DFT results

Q: What does optB88-vdW//r2SCAN+rVV10 give for the reaction SiH2(NEt2)2 → SiH(NEt2)2* + H* (SiH2(NEt2)2 = bis(diethylamino)silane) on bare W(110) (1.13 nm² cell) (remark: r2SCAN+rVV10 missed its lab check on barriers)?
A: The E_TS − E(separated reactants) is -3.29 eV.

Q: What does HSE06-D3(BJ)//r2SCAN+rVV10 with a CCSD(T) cluster correction give for the etch step (*O)2Si(CH3)2 + HF(g) + H2O(g) → (*O)SiF(CH3)2 + *OH + H2O(g) (HF breaking the Si-O back bond, with H2O as the proton's relay) on amorphous SiO2 with 4.1 Si-CH3 per nm² (at the Si that starts bonded to O at 1.64, O at 1.65, C at 1.84 and C at 1.85 Å, whose 1.65 Å bond breaks, 1.45 nm² cell) (remark: r2SCAN+rVV10 missed its lab check on barriers; may include the release of crowding strain; one patch of a glass that a learned potential made; one site of one small amorphous model)?
A: The relative TS energy (separated reactants = 0) is 0.55 eV and the backward activation energy E_a,b (adsorbed products as reference) is 1.31 eV.

Task: estimate the r2SCAN+rVV10 result for the reaction [C4H9S]* + Mo(cht)(CO)3 → [C4H9S]Mo(cht)(CO)2* + CO (Mo(cht)(CO)3 = tricarbonyl(cycloheptatriene)molybdenum) at a full inhibitor layer of butanethiol (bound by BuSH → C4H9S* + ½ H2; 5.9 per nm²) on bare Mo(110) (1.54 nm² cell) (remark: not checked against measurements; a higher saddle may lie on the way; a spectator ligand has slipped on or left its metal; from a constrained structure, not a true saddle; the products lie above the transition state).
Answer: E_TS − E(separated reactants) 1.72 eV

Q: What does ωB97M-V//r2SCAN+rVV10 give for the reaction N-H* + HfCl4 → N-HfCl3* + HCl at a full inhibitor layer of benzotriazole (bound by benzotriazole + NH2* → C6H4N3* + NH3; 3.4 per nm²), less one molecule per cell, on amorphous Si3N4 with surface densities of 4.3 NH2 and 4.3 NH per nm² (A = 1.16 nm² per cell) (remark: not checked against measurements; from a constrained structure, not a true saddle; its edge-sharing tetrahedra may be unusually reactive; one patch of a glass that a learned potential made; the slab has a lower form)?
A: The E_TS − E(separated reactants) is -0.27 eV, the activation barrier from the adsorbed state is 1.31 eV and the inhibitor-induced shift in transition-state energy (inhibited minus uninhibited surface, each at its best site) is 1.06 eV.

Task: estimate the rev-vdW-DF2//r2SCAN+rVV10 result for the reaction Hf(NMe2)4 → HfC8H24N4(H)* (in which the surface's O-H bond parts, with what it took from the surface in brackets; Hf(NMe2)4 = tetrakis(dimethylamido)hafnium) at a full inhibitor layer of (dimethylamino)trimethylsilane (bound by SiMe3(NMe2) + H* → SiC3H9* + C2H7N; 2.5 per nm²) on a-HfO2 slab with 6.7 surface OH per nm² (A = 1.19 nm² per cell) (remark: not checked against measurements; one patch of a glass that a learned potential made).
Answer: E_TS − E(separated reactants) -0.31 eV, activation barrier from the adsorbed state 0.45 eV and inhibitor-induced shift in transition-state energy (inhibited minus uninhibited surface, each at its best site) 1.56 eV

Task: estimate the optB88-vdW//r2SCAN+rVV10 result for the reaction O-H* + Hf(NMe2)4 → O-Hf(NMe2)3* + HNMe2 (Hf(NMe2)4 = tetrakis(dimethylamido)hafnium) on a-InGaZnO4 slab with 6.9 surface OH per nm² (A = 1.16 nm² per cell) (remark: r2SCAN+rVV10 missed its lab check on barriers; a lower path may exist; one patch of a glass that a learned potential made; the slab has a lower form).
Answer: E_TS − E(separated reactants) -2.00 eV

Task: estimate the r2SCAN+rVV10 result for the reaction [C5H4N]* + Ru(dmbd)(CO)3 → [C5H4N]Ru(dmbd)(CO)2* + CO (Ru(dmbd)(CO)3 = tricarbonyl(2,3-dimethylbutadiene)ruthenium) at a full inhibitor layer of pyridine (bound by pyridine → C5H4N* + ½ H2; 4.7 per nm²) on clean copper (111) surface (A = 1.48 nm² per cell) (remark: not checked against measurements; from a constrained structure, not a true saddle).
Answer: E_TS − E(separated reactants) 2.59 eV and activation barrier from the adsorbed state 3.11 eV

Q: What does optB88-vdW//r2SCAN+rVV10 give for the reaction HfCl4 → HfCl3* + Cl* at a full inhibitor layer of butanethiol (bound by BuSH → C4H9S* + H*; 2.5 per nm²), less one molecule per cell, on pristine TiC(100) (A = 1.21 nm² per cell) (remark: not checked against measurements)?
A: The E_TS − E(separated reactants) is -1.73 eV, the activation barrier from the adsorbed state is 1.13 eV, the inhibitor-induced shift in transition-state energy (inhibited minus uninhibited surface, each at its best site) is -0.64 eV and the energy of the adsorbed products relative to the separated reactants is -1.79 eV.

Q: What does rev-vdW-DF2//r2SCAN+rVV10 give for the reaction O-H* + WCl5 → O-WCl4* + HCl at a full inhibitor layer of acetylacetone (enol) (bound by Hacac + OH* → C5H7O2* + H2O; 3.6 per nm²) on amorphous Al2O3 with 7.2 OH per nm² (1.11 nm² cell) (remark: not checked against measurements; a surface atom is drawn up, over an unknown barrier; an unconfirmed saddle; one patch of a glass that a learned potential made; the slab has a lower form)?
A: The E_TS − E(separated reactants) is 1.04 eV, the activation barrier from the adsorbed state is 1.70 eV and the inhibitor-induced shift in transition-state energy (inhibited minus uninhibited surface, each at its best site) is 2.24 eV.

Task: estimate the r2SCAN+rVV10 result for the reaction [C6H5N]H* + Hf(NMe2)4 → [C6H5N]Hf(NMe2)3* + HNMe2 (Hf(NMe2)4 = tetrakis(dimethylamido)hafnium) at a full inhibitor layer of aniline (bound by aniline + OH* → C6H6N* + H2O; 3.9 per nm²), less one molecule per cell, on amorphous Ta2O5 with 4.7 OH per nm² (1.27 nm² cell) (remark: not checked against measurements; from a constrained structure, not a true saddle; one patch of a glass that a learned potential made; the slab has a lower form; the true top may be higher).
Answer: E_TS − E(separated reactants) -0.20 eV and activation barrier from the adsorbed state 0.59 eV

Task: estimate the rev-vdW-DF2//r2SCAN+rVV10 result for the reaction Ru(dmbd)(CO)3 → Ru(dmbd)(CO)2* + CO* (Ru(dmbd)(CO)3 = tricarbonyl(2,3-dimethylbutadiene)ruthenium) at a full inhibitor layer of acetic acid (bound by AcOH → C2H3O2* + ½ H2; 7.6 per nm²) on clean ruthenium (0001) surface (A = 1.57 nm² per cell) (remark: not checked against measurements; a surface atom is drawn up, over an unknown barrier; other bonds change too; the inhibitors move aside, over an unknown barrier; the top may be a constrained point on the way into the layer).
Answer: E_TS − E(separated reactants) 5.04 eV

Q: What does HSE06-D3(BJ)//r2SCAN+rVV10 give for the reaction O-[C6H11]* + Hf(NMe2)4 → O-Hf(NMe2)3* + [C6H11]NMe2 (Hf(NMe2)4 = tetrakis(dimethylamido)hafnium) at a full inhibitor layer of 3-hexyne (bound by hexyne + H* → C6H11*; 2.7 per nm²) on amorphous TiO2 with 4.1 OH per nm² (1.46 nm² cell) (remark: not checked against measurements; one patch of a glass that a learned potential made)?
A: The E_TS − E(separated reactants) is 0.29 eV, the activation barrier from the adsorbed state is 0.97 eV, the energy of the adsorbed products relative to the separated reactants is -1.66 eV and the reaction energy including product desorption, relative to the separated reactants is -1.28 eV.

Q: What does rev-vdW-DF2 on r2SCAN+rVV10 geometries give for the reaction Si-O + H2 → Si-H + H-O of one molecule with one Si-O bond in Si40O40N18C10H14 model of amorphous SiOCN with 11 at.% hydrogen (at one 1.66 Å bond picked for a low product, with the attacked Si bonded to 2 O, 1 N and 1 C, and the leaving O to 2 Si at an angle of 172° to the bond) (remark: barely checked against measurements; the glass is a bond-switching model; probably about 0.2 eV too low, to judge by coupled cluster on molecules)?
A: The relative TS energy ΔE_TS (w.r.t. the gas-phase reactant and guest-free glass) is 2.17 eV and the E_a (from the molecule's lowest state next to the bond) is 2.10 eV.

Q: What does optB88-vdW//r2SCAN+rVV10 give for the reaction [C4H10O3P]* + Ru(chd)(CO)3 → [C4H10O3P]Ru(chd)(CO)2* + CO (Ru(chd)(CO)3 = tricarbonyl(1,3-cyclohexadiene)ruthenium) at a full inhibitor layer of butylphosphonic acid (bound by BuPO3H2 → PC4H10O3* + ½ H2; 5.6 per nm²) on pristine TiN(100) (A = 1.78 nm² per cell) (remark: not checked against measurements; from a constrained structure, not a true saddle)?
A: The E_TS − E(separated reactants) is 7.71 eV.

Q: What does r2SCAN+rVV10 give for the etch step Cl(g) → Cl (on the site's own Si), with the surface's Si-Si (the named bond) parted (the first reaction of Cl• near the Si-Si back bond of (*Si)2SiCl2; once the site has reacted with 1 HCl) on Si(111) terminated with one H per outermost Si atom (surface area of 1.15 nm² per cell) (remark: this method missed its lab check on barriers; a barrierless path may exist; another bond may react more easily; its electronic state is in doubt; semilocal DFT tends to lower or remove radicals' barriers; the etchant has already bound at the start; the path was followed in a higher electronic state; the saddle may be that of another motion; without the halogen atom's spin-orbit coupling)?
A: The transition-state energy vs. reactants at infinite separation is -1.13 eV.

Q: What does optB88-vdW//r2SCAN+rVV10 give for the reaction Ru(tmm)(CO)3 → Ru(tmm)(CO)2* + CO* (Ru(tmm)(CO)3 = tricarbonyl(trimethylenemethane)ruthenium) at a full inhibitor layer of ethanol (bound by EtOH → C2H5O* + ½ H2; 5.4 per nm²), less one molecule per cell, on clean cobalt (0001) surface (A = 1.47 nm² per cell) (remark: not checked against measurements; from a constrained structure, not a true saddle; the reference layer relaxed to a lower form; the top may be a constrained point on the way into the layer)?
A: The E_TS − E(separated reactants) is 0.64 eV and the inhibitor-induced shift in transition-state energy (inhibited minus uninhibited surface, each at its best site) is 2.87 eV.